DFT results

Formula; System; Method; Remark; Thermodynamically stable charge state for E_F at the In₀.₅Ga₀.₅As valence band maximum [e]; Stable charge state for the Fermi level at the In₀.₅Ga₀.₅As conduction band minimum [e]
oxygen vacancy with F added, close to the interface between Al₂O₃ and As-terminated In₀.₅Ga₀.₅As(001); 1.8 Å into the amorphous Al₂O₃ from interface 1, the upper (001) face of In₀.₅Ga₀.₅As terminated in arsenic, against Al₂O₃; TASK; "one site in one model; shallow levels aren't counted"; 1; -1